MgHgCd (space group I4mm, #107)
functional: PBEsol
volume: 20.8 Å³ per atom

Tl4SnTe3 (space group I4/mcm, #140)
functional: HSE06
computed band gap: 0.23 eV

MoAsP (space group Cmc21)
functional: r2SCAN
volume: 15.8 Å³ per atom

TcO2 (space group P21/c)
functional: r2SCAN
net magnetic moment: 0.00 μB per atom

CeSi2 (space group I4_1/amd, #141)
functional: r2SCAN
remark: the magnetic order is undecided
largest atomic moment: 0.81 μB
magnetisation: 0.17 T
size of the spin polarisation at Fermi level: 14 %
lead of parallel spins over the best other order: 2 meV per magnetic atom

GaOF (space group Pmn2_1, #31)
functional: HSE06
computed band gap: 4.22 eV

PrAg2Zn (space group Fm-3m, #225)
functional: r2SCAN
remark: 4f moments left out
net magnetic moment: 0.00 μB per atom

Mn2FeH2 (space group I4/mmm)
functional: r2SCAN
spin polarisation of the current, negative for the minority spin: 0.0 %
lowest plasma frequency of any direction: 1.45 eV
highest plasma frequency of any direction: 2.98 eV
resistivity times mean free path: 17.1 10⁻¹⁶ Ω m²
resistivity times mean free path, along the best axis: 13.1 10⁻¹⁶ Ω m²
resistivity times mean free path, along the worst axis: 44.9 10⁻¹⁶ Ω m²